First-principles data

Within r2SCAN+U, VMo2O6 (P42/mnm) is found to have a lead of the best altermagnetic order over the best other of -17.0 meV per magnetic atom.

Within r2SCAN+U, Ba3VO6 (Cmc21, #36) is found to have a lead of the best altermagnetic order over the best other of -3.1 meV per magnetic atom.

CoO2 (C2/m) was studied in r2SCAN+U, where its lead of the best altermagnetic order over the best other equals -12.9 meV per magnetic atom.